Simulation summary

At the r²SCAN level, interstitial H near the interface of HfO2/SiO2 on Si(110) (0.1 Å into the Si from interface 1, the upper (110) face of Si against SiO2, bonded to 1 O at charge +1, bonded to 1 Si at charge -1, Fermi level at the VBM of Si, against H2 molecules) (remark: one site in one model; its depth differs with its charge; not checked against measurements) shows a defect formation energy E_f for q = +1 of 0.38 eV. At the GGA-PBEsol level, a single W adatom on the Cu(111) surface whose outermost layer is one-quarter Mo (remark: the adatom is metastable, as it's lower once it enters or rearranges the surface; the adatom is partly embedded, or the surface buckles under it; the added element's arrangement is assumed) shows an adatom–surface-atom exchange energy of -2.198 eV. At the HSE level, an O atom (bonded to 1 H at 1.00 Å and 3 In at 2.23 to 2.33 Å; bonded to the added H; 5.8 Å into the amorphous In3GaZn2O8 from the interface) at an O vacancy with added 2 H (charge +4; 6.8 Å into the amorphous In3GaZn2O8 from the interface) in a stack of amorphous In3GaZn2O8 capped with amorphous Al2O3 (remark: one small model of the interface; includes a wider rearrangement of the stack; an unsure alignment; the passivant doesn't stay bonded at the defect; the defect has rebonded away from its first site) shows a q_IAO(O) in the ground state of -0.74 e. According to RPBE, interstitial C at the coincidence interface of C54 TiSi2(001) with N-terminated wurtzite AlN(000-1) (one solute atom per 0.79 nm², matched at 4:9 surface cells, rotated by 0.1°, AlN strained by 2.5% and 1.9%, with a the shortest axis and c the longest) (remark: not checked against measurements; an idealized interface, with no sites tried inside the AlN) has a minimum segregation energy over all sites, referenced to an interstitial site in bulk TiSi2 (negative = attractive) of -2.16 eV. According to HSE, F on N's site next to Mg on Ga's site in wurtzite GaN (P63mc) (charge 0, spin 1/2, about C1 symmetry, nucleus: N with 4 Ga at 1.94 to 1.95 Å, 1.95 Å from the atom with the most spin) (remark: this charge is never the stable one) has a smallest-magnitude principal value of the ¹⁴N hyperfine tensor of 23.9 MHz, a ¹⁴N A-tensor eigenvalue of intermediate magnitude of 24.0 MHz, a largest-magnitude principal value of the ¹⁴N hyperfine tensor of 32.7 MHz and a core polarisation term of the ¹⁴N isotropic HFCC of -2.40 MHz. At the LAK ΔSCF on r2SCAN geometries level, a Zn atom (neighbours O at 2.00, 2.04 and 2.10 Å; H at 1.64 Å; nearest metal Zn at 2.62 Å; 1.64 Å from the defect) at interstitial H (charge -1; as H on metal; nearest metals Zn at 1.6 Å, Zn at 1.7 Å, Zn at 2.9 Å, Zn at 3.1 Å and Zn at 3.2 Å) in amorphous mixed oxide of indium, gallium and zinc in the atomic proportions 1:3:6 (remark: not checked against measurements; a learned potential made the glass; usually not the lowest form at this charge; includes a lasting rearrangement of the glass; without the cell's charged background, about 0.2 eV higher per unit of positive charge) shows a zinc 2p core-level binding energy minus its mean value in the film without defects of 0.79 eV. At the ωB97M-V/SMD//B3LYP-D4 level, the wet-etch step in which aqueous H2F3⁻ breaks the Si-O bond of Si(OH)2-O in a Si(OH)2O(SiH2O)2 ring model of strained SiO2 (3 additional explicit H₂O, etchant at 1 mol L⁻¹, associative reaction path) (remark: this method missed its lab check) shows a Gibbs energy of activation at 25 °C taken as the largest increase from the reactants or any preceding minimum of 52.7 kJ mol⁻¹, a log10(k_Eyring/s⁻¹) per bond at 25 °C with 1 mol/L etchant of 3.6 and an Eyring log(k_2/M⁻¹ s⁻¹) per bond at 25 °C and infinite dilution of 3.6. At the r2SCAN+rVV10 level, a rearranged form of amorphous SiO2 with OH, after adsorbing 1.4 HF per nm² (1.45 nm² cell) (remark: a rebuilt layer, which a real surface needn't reach; one patch of a glass that a learned potential made) shows a change in the vacuum level from the unmodified surface, with potentials aligned deep in the slab of 0.76 eV. According to r²SCAN, a Zn atom (bonded to 4 O at 1.90 to 2.11 Å) in amorphous indium zinc oxide with an atomic In:Zn ratio of 2:1 (sample 7, generated by quenching, no defect introduced) (remark: such values missed their lab check; a learned potential made the glass; the sign means little, as η is near 1) has a ⁶⁷Zn NQCC (C_Q) of 22.3 MHz and an EFG tensor asymmetry of 0.97. At the transition-state theory on ωB97M-V//r2SCAN+rVV10 level, the reaction Ga(CH3)3(g) → Ga(CH3)2* + CH3* (dissociative adsorption; Ga(CH3)2 goes to the Sb atom and CH3 to the In atom) at two bonded surface atoms (bare In and bare Sb) on InSb(110) surface without adsorbates (lateral cell area of 1.80 nm²) (remark: r2SCAN+rVV10 missed its lab check on barriers) shows a log10 of the reaction rate per free site in s⁻¹ from the gas at 1 Torr and 300 °C of 2.9, a log10 of the reaction rate per free site in s⁻¹ from the gas at 1 Torr and 400 °C of 2.4, a log10 of the reaction rate per free site in s⁻¹ from the gas at 1 Torr and 500 °C of 2.1, a log10[k(300 °C)/s⁻¹], starting from the adsorbed state of 9.7, a log10[k(400 °C)/s⁻¹], starting from the adsorbed state of 10.1 and a log10[k(500 °C)/s⁻¹], starting from the adsorbed state of 10.3. According to r2SCAN-D4/SMD//B3LYP-D4, the aqueous cleavage of the Si-P bond of SiH2(OH)-PH2 (a cluster model of phosphorus-doped silicon) by OH⁻ with N(CH3)4⁺ (3 additional explicit water molecules, 1 M preassociated etchant, associative pathway) (remark: this method missed its lab check; the change with temperature is unreliable) has a lg(k/s⁻¹) per bond from Eyring theory at 80 °C and c(preassociated etchant) = 1 mol/L of 4.4. At the rev-vdW-DF2 level, solid La(ptac)3(bipy) (molecular crystal, space group P-1, 2 formula units per primitive cell, hypothetical packing copied from the Ce analogue) shows a mean bond length ⟨d(La–O)⟩ of 2.466 Å, a mean bond length ⟨d(La–N)⟩ of 2.700 Å, a shortest intermolecular d(O···H) of 2.40 Å, a shortest intermolecular d(C···H) of 2.67 Å, a nearest C–C distance between neighbouring molecules of 3.35 Å and a shortest intermolecular d(La···C) of 4.06 Å.